| Compound | Space group | Theory | Formation energy per atom [eV/atom] |
|---|---|---|---|
| TlCu₄S₃ (thallium copper sulfide) | #123 | DFT-PBEsol | -0.25 |
| NiPt₆Si (nickel platinum silicide) | #123 | SevenNet-0 (machine-learned potential) | -0.21 |
| AuCu₂In₃ intermetallic | #164 | DFT-PBEsol | -0.08 |
| S₃SeTa₂ | #156 | optB88-vdW | -1.17 |